InS (space group Pbca) was studied in HSE, where its calculated energy band gap equals 2.65 eV. As measured, InS (β, orthorhombic, Pnnm) has a band gap of 2.07 eV (indirect).
Within r2SCAN+rVV10, a (001)-oriented surface of SiS2 (space group P4_2/nmc) is found to have a surface energy γ of 0.15 J m-2.
Within GGA-PBEsol, YNb27V26C54 (space group P-3m1) is found to have an atomic volume of 10.0 Å^3/atom.
Fe8Ga (space group P-3m1) was studied in r²SCAN, where its density equals 8.04 g/cm^3, its E_hull (compound itself excluded from the hull) equals 2 meV/atom, its cohesive energy per atom equals 4.52 eV atom⁻¹ and its electronic density of states at the Fermi level N(E_F) equals 0.43 per eV per atom.
Interstitial He in CaSc2O4 (space group Cmcm) was studied in r²SCAN, where its He–host binding energy for a single guest atom equals -1.99 eV, its excess volume of the cell with one added He atom over the pristine cell equals 5.1 Å^3 and its change in total magnetization of the cell upon insertion of one He atom equals 0.00 μB.
A neutral Ge-site vacancy in Cr2GeC MAX phase (space group P6_3/mmc) (Ge-rich) was studied in r²SCAN, where its formation enthalpy equals 1.19 eV.
Within HSE, ZrPb2 (space group P6_222) is found to have an atomic volume of 24.7 Å^3/atom.
ZrOSe (space group P2_13) was studied in r2SCAN+rVV10, where its incompressibility equals 138 GPa.
A (0001)-oriented surface of Hf5Ti8Se12S14 (space group P-3m1) was studied in r2SCAN+rVV10, where its surface energy γ equals 0.18 J m-2.
olivine-type NaErGeO4 was studied in HSE (remark: 4f levels left out), where its calculated lowest direct bandgap equals 5.65 eV and its calculated energy gap including spin-orbit interaction equals 5.52 eV.
Within RPBE, the (001) surface of Sc15Zr21B4C36 (space group Cm) is found to have a non-dissociative H2O adsorption energy with the RPBE functional of -0.46 eV.
Within r²SCAN, FeCoB2 (space group Pmc2_1) is found to have an incompressibility of 278 GPa.
CsAgZrSeS2 (space group P2_1/m) was studied in r²SCAN, where its density equals 4.84 g/cm^3, its E_hull (compound itself excluded from the hull) equals -16 meV/atom and its cohesive energy per atom equals 4.33 eV atom⁻¹.
AgHg2AlO4 (space group P-421c) was studied in HSE, where its calculated lowest direct bandgap equals 2.95 eV and its calculated energy gap including spin-orbit interaction equals 2.94 eV.
The (01-18) surface of YRh3 (space group R-3m) was studied in r²SCAN, where its surface energy γ equals 1.95 J m-2.
Ti2Pt3B6 (space group R-3m) (no spin) was studied in r²SCAN, where its calculated energy band gap equals 0.00 eV.
LuO(OH) (space group Pmn2_1) was studied in r²SCAN, where its formation energy equals -2.81 eV atom⁻¹.
Within r2SCAN+rVV10, Si9Se2 (space group P-4m2) is found to have an atomic volume of 21.6 Å^3/atom.
CrCo2Pt4 (space group C2/m) was studied in r²SCAN, where its density equals 16.07 g/cm^3, its E_hull (compound itself excluded from the hull) equals 41 meV/atom, its cohesive energy per atom equals 5.31 eV atom⁻¹ and its electronic density of states at the Fermi level N(E_F) equals 0.67 per eV per atom.
Within HSE, Cd4Ta2O9 (space group P-3c1) is found to have a calculated energy band gap of 3.88 eV.
Within r²SCAN, CoNi2OsRh2Pt3 (space group I4mm) is found to have a formation energy of -0.07 eV atom⁻¹.
LiGe (space group P42/n) was studied in r2SCAN+rVV10, where its net magnetic moment μ equals 0.00 μ_B/atom.
Within r²SCAN, YPd4AgHg (space group I-4m2) is found to have an incompressibility of 129 GPa.
Within r²SCAN, BaLuHO2 (space group Imma) is found to have a clamped-ion permittivity ε_∞ computed with the r2SCAN functional of 4.21.
Within r²SCAN, Pd48Zn6As (space group Pmm2) (remark: the magnetic order is undecided) is found to have a max. atomic moment of 0.45 μB, a saturation magnetisation μ_0M_s of 0.11 T, a magnitude of the spin polarisation P at the Fermi energy of 29 % and a FM stabilisation energy against the most favourable competing order of 0.0 meV per magnetic atom.
Ag6(SO4)(SeO4)F2 (space group F-43m) was studied in r2SCAN+rVV10, where its formation energy equals -0.83 eV atom⁻¹.
Within r2SCAN+rVV10, a (10-10)-oriented surface of wurtzite BeSe (space group P6_3mc) (atoms: relaxed in HSE06, against: CdTe) is found to have a semi-local DFT ionization potential (IP) of 6.11 eV and an electron affinity at the semilocal level of 2.47 eV.
Within r2SCAN+D4, the (0001) surface of Bi3SBr7 (space group P3m1) is found to have a surface energy γ of 0.08 J m-2.
Within r²SCAN, HgCd3Nb4O14 (space group C2) is found to have an atomic volume of 12.9 Å^3/atom.
Fe5Co4Ge (space group Cmmm) was studied in r²SCAN, where its atomic volume equals 11.6 Å^3/atom.
Rb2HgCd2Te4 (space group Ibam) was studied in G0W0 with spin-orbit coupling, where its calculated energy band gap equals 2.18 eV.
CaZn(CO3)2 (space group P-4n2) was studied in PBEsol, at the ground state's structure, where its estimated energy of the trivalent cerium 5d state below the bottom of the conduction band equals 0.79 eV.